When Si in place of Al paired with C in place of N at the 180° domain wall on (10-10) in wurtzite AlN (the zigzag inversion boundary IDB*, charge 0, defect at (0.333, 0.667, 0) and (-0.333, 0.333, 0) of the non-polar parent's cell, one defect per 93 Å² of wall) is calculated with HSE06 on r2SCAN+rVV10 geometries (remark: not checked against measurements), the defect–domain-wall binding energy (positive = attractive) is 0.057 eV and the magnitude of the energy change of the defect from one domain to the other is 0.000 eV.
We ran ωB97M(2)//PBE0-D3(BJ) on the gas-phase reaction LiMe → Li + Me (remark: not checked against measurements) and found that its BDE_298 is 200.4 kJ mol⁻¹.
When an unsupported (100) film with a thickness of 0.63 nm, made of W (Im-3m) (4 atomic layers, 300 K, current along [001]) is calculated with PBEsol on rescaled r2SCAN geometries (remark: not checked against measurements; functionals differ widely on its moments), the Sharvin conductance per unit width with EF shifted by -0.2 eV is 9.43 G₀/nm, the Sharvin conductance per unit width with EF shifted by -0.1 eV is 9.15 G₀/nm, the Sharvin conductance per unit width with EF shifted by +0.1 eV is 8.79 G₀/nm and the Sharvin conductance per unit width with EF shifted by +0.2 eV is 8.41 G₀/nm.
We ran r2SCAN-D4//ωB97X-D3(BJ) on gas-phase negative ion formation via e⁻ + SiFBr3 → SiFBr2 + Br⁻ (remark: not checked against measurements) and found that its minimum energy thermochemically required for the reaction at 0 K is 0.51 eV.
We ran transition-state theory on r2SCAN+rVV10 on the reaction O-H* + HfCl4 → O-HfCl3* + HCl at a full inhibitor layer of bis(dimethylamino)dimethylsilane (bound by SiMe2(NMe2)2 + H* → SiC4H12N* + C2H7N; 2.0 per nm²), less one molecule per cell, on OH- and NH-terminated β-Si3N4(0001) (6.0 OH/nm², 6.0 NH/nm²) (1.50 nm² cell, gas at 10 Pa) (remark: not checked against measurements; from a constrained structure, not a true saddle; the slab has a lower form; with estimated vibrations) and found that its Arrhenius activation energy of the reaction from the adsorbed state at 250 °C is 1.51 eV, its log10 of the prefactor of the reaction from the adsorbed state in s⁻¹ at 250 °C is 13.1, its log10 of the first-order rate constant for reaction of the adsorbed species, in s⁻¹, at 250 °C is -1.4 and its log10 of the fraction of impinging molecules that react at 250 °C is -3.7.
We ran RPBE ΔSCF on r2SCAN+rVV10 geometries on an N atom (in C2H6N; bonded to 2 C, and to Ta of the surface) of reacted SiMe3(NMe2) (split into C3H9Si (on N) and C2H6N (on Ta)) on TaN(100) (cubic, clean, distorted) (coverage 0.65 per nm²) (remark: not checked against measurements; the thin slab distorts; the surface is metastable, as it has a lower form; the slab is probably too thin, so it may be 0.4 eV off; other products may be lower) and found that its N 1s core-level shift vs. N bound to 2 C and Si in gas-phase DMATMS after adding the work function of the adsorbate-free surface is -2.40 eV.
When Zn_Si in TaSi2 (tantalum silicide) (P6222) (rich limits set by the pure elements or spontaneous vacancies, ignoring other compounds) is calculated with optB86b-vdW on r2SCAN geometries (remark: not checked against measurements), the heat of solution of bulk zinc at the Ta-rich limit is -0.05 eV and the heat of solution of bulk zinc at the Si-rich limit is 0.63 eV.
When orthorhombic Pca2₁ HfO2 with Zr on 25% of cation sites, the dopants ordered in consecutive neighbouring cation planes perpendicular to the polar phase's a axis (stress-free, Hf24Zr8O64 cell) is calculated with r2SCAN+rVV10, the mean static relative permittivity at constant strain is 21.9, the static dielectric constant along the long a axis at fixed strain is 19.3, the εb at fixed strain (static) is 23.8 and the static relative permittivity εr along the polar c-axis at constant strain is 22.5.